DFT results

a (100)-oriented BaLaNiRuO6 surface (I-4) (5.5 Å thin film) was studied in r2SCAN+rVV10 (remark: doubtful: the run may have ended in a false, metastable or unconverged electronic or spin state), where its ionization potential equals 4.76 eV.
PdAuAgIn (I-4m2) was studied in SG4, where its formation energy from the elements equals -0.28 eV atom⁻¹.
Within rMS-RPBEl, Au substituting for Ta (site 1 of 2) in TaSe3 (P21/m) (1 out of 12) (remark: doubtful: it includes the strain energy of another functional's geometry) is found to have an energy of substitution of 4.45 eV.
GeCr2VSe6 (R3) was studied in HSE06 hybrid DFT, where its largest on-site spin moment equals 3.126 Bohr magnetons.
Mg2PbMnO6 (R3) was studied in PBEsol+DMFT, where its maximum long-time d-shell magnetic moment in the paramagnetic phase equals 2.976 Bohr magnetons and its largest instantaneous d-shell moment m_inst equals 3.181 Bohr magnetons.
a (110)-oriented B4CO4 surface (I-4) (16.1 Å thin film) was studied in HSE06 hybrid DFT, where its ⟨dNN⟩ equals 1.472 Å, its slab thickness d between the centres of the outermost atoms equals 15.12 Å and its shortest interatomic distance d_min equals 1.359 Å.
Fe3Co3Ni (Fmm2) was studied in DFT (PBEsol), where its cell volume per atom equals 10.7 Å³/atom.
Within r2SCAN+rVV10, a (101)-oriented NbNi4Al5 surface (P4/mmm) (8.4 Å thin film) is found to have a work function φ of 4.45 eV.
The (100) surface of Pd13Ni2 (P-1) (9.3 Å film) was studied in DFT (PBEsol), where its surface formation energy equals 1.99 J m-2.
Within PET-MAD-S 1.6 (machine-learned potential), Pb substituting for Si in YRuPdSi2 (I-4m2) (1 out of 10) is found to have an energy of substitution of 2.49 eV.
CaRh2In (R-3m) was studied in r2SCAN meta-GGA, where its D(E) averaged from about 0.4 eV below to about 0.4 eV above EF equals 0.756 states/eV per atom.
Li substituting for Si (site 2 of 3) in HP2-SiS2 (1 out of 12) was studied in r2SCAN meta-GGA, where its doped-site bond distance d_avg, averaged over the 4 nearest neighbours equals 2.501 Å and its atomic volume change ΔΩ/Ω0 equals 2.522 %.
Within DFT (PBEsol), Ge substituting for Ga in Mg4In5Ga (P4/mmm) (1 in 4) is found to have a D(E) averaged from about 0.4 eV below to about 0.4 eV above EF of 0.379 states/eV per atom.
Within r2SCAN meta-GGA, the neutral Au vacancy in YAuGa6 (P4/mmm) (32-site supercell, all Δμ = 0 relative to the elemental phases) is found to have an E_f of 0.80 eV.
In3Ga2ScN6 (Pmm2) was studied in GFN1-xTB (tight binding), where its cell volume per atom equals 13.0 Å³/atom.
Ba6PdN (C2/m) was studied in HSE06 hybrid DFT, where its formation energy from the elements equals -0.30 eV atom⁻¹.
Within HSE06 hybrid DFT, Mg substituting for Ti in TiIrCoSi (F-43m) (x_Mg = 25%) (remark: not the ground state) is found to have a calculated max. energy gap near EF of 0.260 eV, a calculated HOMO-LUMO energy gap ΔEHL of 0.000 eV, a total spin moment ms of the cell of 6 Bohr magnetons and a largest on-site spin moment of 1.641 Bohr magnetons.
Within HSE06 hybrid DFT, a (100)-oriented MgAl2GeN4 surface (I-42m) (11.3 Å thin film) is found to have an electron affinity (EA) of 5.72 eV.
Within r2SCAN+D3(BJ), the (001) surface of LiTiSi2O6 (C2/c) (7.4 Å film) is found to have a net magnetization of 0.10 μB per atom.
Within DFT (PBEsol), Pt4NiAl2Co3 (Amm2) is found to have a bulk modulus B of 222 GPa.
Lu4SeS3 (Pm-3m) was studied in r2SCAN meta-GGA, where its formation energy from the elements equals -2.00 eV atom⁻¹.
Within r2SCAN+rVV10, Mo substituting for Ru (8-fold site) in V4Ru3Co (P4/mmm) (1 out of 12) is found to have a D(E) averaged from about 0.4 eV below to about 0.4 eV above EF of 0.934 states/eV per atom, a spin polarization near EF of 48.23 %, a total spin moment ms of the cell of 14.96 Bohr magnetons and a largest on-site spin moment of 1.513 Bohr magnetons.
The (11-20) surface of HfTeH2 (R3m) (8.9 Å film) was studied in HSE06 hybrid DFT, where its surface formation energy equals 0.61 J m-2.
Within GW (G0W0@r2SCAN), In3Ga5Se6S2 (P3m1) is found to have a calculated max. energy gap near EF of 1.601 eV and a calculated HOMO-LUMO energy gap ΔEHL of 1.601 eV.
The (100) surface of BaCu2Si (Pmmn) (12.5 Å film) was studied in vdW-DF3-opt2, where its work function φ equals 3.25 eV.
Within PBEsol+DMFT, a (110)-oriented Mn5Fe2Ni3 surface (Cmmm) (4.6 Å thin film) is found to have a maximum long-time d-shell magnetic moment in the paramagnetic phase of 3.817 Bohr magnetons and a largest instantaneous d-shell moment m_inst of 3.914 Bohr magnetons.
Within HSE06 hybrid DFT, a (101)-oriented TiNb2Si2 surface (P4/mbm) (9.2 Å thin film) is found to have a D(E) averaged from about 0.2 eV below to about 0.2 eV above EF of 0.351 states/eV per atom.
Within r2SCAN meta-GGA, Ni8CuAg5 (Amm2) is found to have a net magnetization of 0.38 μB per atom.
Mg3WPt12 (P4/mmm) was studied in r2SCAN meta-GGA, where its lattice parameter a equals 3.930 Å and its c lattice constant equals 15.73 Å.
Within r2SCAN+SOC, C substituting for P in Ni5ZnP (P4/mmm) (1 in 4) is found to have a D(E) averaged from about 0.4 eV below to about 0.4 eV above EF of 0.920 states/eV per atom.
The (10-11) surface of Au2Sn3 (R-3c) (11.7 Å film) was studied in HSE06 hybrid DFT (remark: doubtful: it includes the strain energy of another functional's geometry), where its surface formation energy equals 0.44 J m-2.
Within r2SCAN+SOC, Rh8Sn (I4/mmm) is found to have a cell volume per atom of 14.4 Å³/atom.